Calculated properties

| compound | system | theory | spin density integrated over the atom's Voronoi cell [electrons] |
|---|---|---|---|
| beta-trisilicon tetranitride | vacancy-vacancy pair (V_N–V_Si), charge 0, spin 1/2, on the N site with 3 Si at a mean 1.73 Å, about Cs symmetry, nucleus: Si with 4 N at 1.71 to 1.75 Å, 1.71 Å from the atom with the most spin, mean of 2 alike | r2SCAN on HSE06 geometries | 0.001 |